First-principles data

Formula & Symmetry & System & Functional & Remark & Result \\
\hline
zinc-blende ZnSe & F-43m & interstitial H, net spin 1 μB at charge 0 and 0 μB at charge -1 & HISS & one charge is never the lowest (negative U); one vibration describes it poorly; such values missed their lab check & HR factor, q = 0, starting at the q = -1 geometry 71; energy of the effective phonon mode at charge 0, 1D configuration coordinate for the 0/-1 transition 14 meV; HR factor, q = -1, starting at the q = 0 geometry 56; energy of the effective phonon mode at charge -1, 1D configuration coordinate for the 0/-1 transition 19 meV; full width at half maximum of the emission band at 0 K for electron capture at charge 0 0.19 eV; photoluminescence linewidth at 0 K for recombination of a valence-band hole with the defect in charge state -1 0.21 eV \\
beta-silicon nitride & P63/m & nearest-neighbor O_i–Hf_Si pair, total magnetic moment 0 μB for q = 0 and 1 μB for q = -1 & HISS & a lower electronic state was found; one charge is never the lowest (negative U); one vibration describes it poorly; such values missed their lab check & HR factor, q = 0, starting at the q = -1 geometry 69; energy of the effective phonon mode at charge 0, 1D configuration coordinate for the 0/-1 transition 44 meV; HR factor, q = -1, starting at the q = 0 geometry 55; energy of the effective phonon mode at charge -1, 1D configuration coordinate for the 0/-1 transition 51 meV \\
monoclinic hafnium oxide & P21/c & point defect Fe_i, total magnetic moment 3 μB for q = +1 and 2 μB for q = 0 & HSE06 hybrid DFT & a lower electronic state was found; one vibration describes it poorly; such values missed their lab check & HR factor, q = +1, starting at the q = 0 geometry 61; energy of the effective phonon mode at charge +1, 1D configuration coordinate for the +1/0 transition 15 meV; HR factor, q = 0, starting at the q = +1 geometry 55; energy of the effective phonon mode at charge 0, 1D configuration coordinate for the +1/0 transition 17 meV \\
4H-silicon carbide & P63mc & nearest-neighbor H_i–Ti_Si pair, Si_k site, net magnetic moment 0 μB when the charge is +1 and 1 μB when it is 0 & HISS & one charge is never the lowest (negative U); one vibration describes it poorly; such values missed their lab check & HR factor, q = +1, starting at the q = 0 geometry 16; energy of the effective phonon mode at charge +1, 1D configuration coordinate for the +1/0 transition 41 meV; HR factor, q = 0, starting at the q = +1 geometry 18; energy of the effective phonon mode at charge 0, 1D configuration coordinate for the +1/0 transition 34 meV; full width at half maximum of the emission band at 0 K for electron capture at charge +1 0.34 eV; photoluminescence linewidth at 0 K for recombination of a valence-band hole with the defect in charge state 0 0.32 eV \\
α-Al2O3 & R-3c & interstitial Pt, net spin 1 μB at charge +1 and 0 μB at charge 0 & HISS & one vibration describes it poorly; such values missed their lab check & HR factor, q = +1, starting at the q = 0 geometry 70; energy of the effective phonon mode at charge +1, 1D configuration coordinate for the +1/0 transition 26 meV; HR factor, q = 0, starting at the q = +1 geometry 71; energy of the effective phonon mode at charge 0, 1D configuration coordinate for the +1/0 transition 26 meV; full width at half maximum of the emission band at 0 K for electron capture at charge +1 0.50 eV; photoluminescence linewidth at 0 K for recombination of a valence-band hole with the defect in charge state 0 0.51 eV \\
β-Ga2O3 & C2/m & interstitial O, net spin 0 μB at charge 0 and 1 μB at charge -1, in a metastable form at charge 0 & DD-r2SCAN & a lower electronic state was found; one charge is never the lowest (negative U); one vibration describes it poorly; such values missed their lab check & HR factor, q = 0, starting at the q = -1 geometry 84; energy of the effective phonon mode at charge 0, 1D configuration coordinate for the 0/-1 transition 34 meV; energy of the effective phonon mode at charge -1, 1D configuration coordinate for the 0/-1 transition 36 meV \\
diamond cubic Si & Fd-3m & Ge on Si's site next to interstitial Si, net spin 1 μB at charge +1 and 0 μB at charge 0, in a metastable form at charge +1 & r2SCAN meta-GGA & it has rearranged away from the named sites; one charge is never the lowest (negative U); one vibration describes it poorly; such values missed their lab check & HR factor, q = +1, starting at the q = 0 geometry 24; energy of the effective phonon mode at charge +1, 1D configuration coordinate for the +1/0 transition 10 meV; HR factor, q = 0, starting at the q = +1 geometry 23; energy of the effective phonon mode at charge 0, 1D configuration coordinate for the +1/0 transition 14 meV; full width at half maximum of the emission band at 0 K for electron capture at charge +1 0.11 eV \\
A-lanthanum oxide & - & point defect Sn_La, spin-polarized, total moment 0 μB at charge state -1 and 1 μB at charge state -2, not the lowest-energy structure but a metastable one at charge state -1 & DD-r2SCAN & one charge is never the lowest (negative U); one vibration describes it poorly; such values missed their lab check & HR factor, q = -1, starting at the q = -2 geometry 80; energy of the effective phonon mode at charge -1, 1D configuration coordinate for the -1/-2 transition 22 meV; energy of the effective phonon mode at charge -2, 1D configuration coordinate for the -1/-2 transition 14 meV \\
ordered Hf0.5Zr0.5O2 & Pc & point defect V_Hf, total magnetic moment 0 μB for q = 0 and 1 μB for q = -1 & HSE06 hybrid DFT & the same atoms are lower as another defect; a lower electronic state was found; one vibration describes it poorly; such values missed their lab check & HR factor, q = 0, starting at the q = -1 geometry 28; energy of the effective phonon mode at charge 0, 1D configuration coordinate for the 0/-1 transition 86 meV; HR factor, q = -1, starting at the q = 0 geometry 120; energy of the effective phonon mode at charge -1, 1D configuration coordinate for the 0/-1 transition 33 meV \\
boron nitride & F-43m & point defect B_i, total magnetic moment 0 μB for q = +3 and 1 μB for q = +2 & r2SCAN meta-GGA & one charge is never the lowest (negative U); one vibration describes it poorly; such values missed their lab check & HR factor, q = +3, starting at the q = +2 geometry 21; energy of the effective phonon mode at charge +3, 1D configuration coordinate for the +3/+2 transition 96 meV; energy of the effective phonon mode at charge +2, 1D configuration coordinate for the +3/+2 transition 76 meV \\
CaF2 & Fm-3m & interstitial H, net spin 0 μB at charge +1 and 1 μB at charge 0 & HISS & one charge is never the lowest (negative U); one vibration describes it poorly; from an extrapolated curve; such values missed their lab check & HR factor, q = 0, starting at the q = +1 geometry 170 \\
IGZO & P2/m & nearest-neighbor O_i–O_i pair, ordered cations, spin moment of 0 μB in the +2 charge state and 1 μB in the +1 charge state, with the +2 state in a metastable geometry & HSE06 hybrid DFT & a lower electronic state was found; one charge is never the lowest (negative U); the pair isn't bound at some charges; one vibration describes it poorly; from an extrapolated curve; such values missed their lab check & HR factor, q = +1, starting at the q = +2 geometry 100 \\